Computed values

amorphous SiO2 with 4.1 OH groups/nm², Si atom (in C4H11O3Si; bonded to 3 O, and to O of the surface) of the adsorbed product of the step O-Si(OEt)3* + H2O → O-Si(OH)(OEt)2* + EtOH (earlier: Si(OEt)4 binds at O-H and loses OEt as EtOH), adsorbate coverage of 0.69 per nm² by HSE06 ΔSCF on r2SCAN+rVV10 geometries (remark: not checked against measurements; one small patch, and a learned potential made the glass; the surface is metastable, as it has a lower form; the product may have lower forms) → core-level Si 2p3/2 binding-energy shift (relative to Si bonded to 4 O in gaseous Si(OEt)4) 0.66 eV